Crystal & Symmetry & Case & Method & Remark & Lowest q = 0 optical phonon frequency ν$_{opt}$ (minus sign if imaginary) [cm⁻¹] \\
\hline
Mg$_4$RuCu$_3$ & P4/mmm & - & SevenNet-0 (machine-learned potential) & - & 55.35 \\
KSbF$_6$ & R-3 & in the unit cell of KUF$_6$ & HISS & - & 34.60 \\
Mn$_4$Fe$_2$PbGa & P-4m2 & - & SevenNet-l3i5 (machine-learned potential) & not the ground state; doubtful: it relaxed to a cell whose proportions differ from the given one's by over 8% & 84.14 \\
SrCd$_2$Br$_6$ & C2/m & - & SevenNet-l3i5+D3(BJ) (machine-learned potential) & - & 21.78 \\
C$_{18}$H$_8$N$_4$O$_2$ & C2/m & - & r²SCAN+D3(BJ) & - & 54.67 \\
FePd$_7$ & Fm-3m & - & DFT (LDA) & - & 74.27 \\
Ba$_3$Cd$_4$Ge$_2$ & C2/m & - & PET-MAD-S 1.6 (machine-learned potential) & - & 42.57 \\
TiRuCu & I4mm & - & DFT (PBEsol) & - & 161.5 \\
V4Nb3 & R-3m & - & MACE-MPA-0 (machine-learned potential) & doubtful: it relaxed to a cell whose proportions differ from the given one's by over 8% & 129.6 \\
Ca$_2$FeIr$_4$Ge$_3$ & P-4m2 & - & PET-OMat-S (machine-learned potential) & - & 50.81 \\
Ti4CoCu3 & I4mm & - & EAM (force field) & - & 76.66 \\
V$_5$S$_6$ & P-31c & - & PET-OMat-S (machine-learned potential) & - & -74.87 \\
C$_2$H$_2$N$_6$O$_4$ & P2$_1$/c & under 2 GPa & r²SCAN+D3(BJ) & - & 47.89 \\
Ba6NiAg & P-31c & - & DFT (PBEsol) & - & 26.00 \\
BeHgSiSe4 & I-4 & - & PET-OMAD-S (machine-learned potential) & - & 52.53 \\
Hg$_2$SnGeP$_4$ & I-4 & - & DFT (PBEsol) & - & 37.23 \\
RuNiAl & P3m1 & - & DFT (r2SCAN) & doubtful & 73.70 \\
Pb$_4$CaO$_5$ & I4/m & - & DFT (PBEsol) & - & -25.97 \\
BiInF$_6$ & R-3 & - & PET-MAD-S 1.6 (machine-learned potential) & - & 74.15 \\
Hf$_4$Mo & R-3m & - & DFT (PBEsol) & - & 76.50 \\
Pt$_4$Rh & I4/m & - & SevenNet-l3i5 (machine-learned potential) & - & 81.11 \\
CdBeSSe & R3m & - & PET-OMat-S (machine-learned potential) & - & 28.23 \\
Au$_3$Bi$_3$Te$_5$Se & Cm & - & PET-OMAD-S (machine-learned potential) & - & 30.95 \\
Si$_2$PN$_3$ & P2$_1$ & - & MACE-MPA-0 (machine-learned potential) & - & -173.4 \\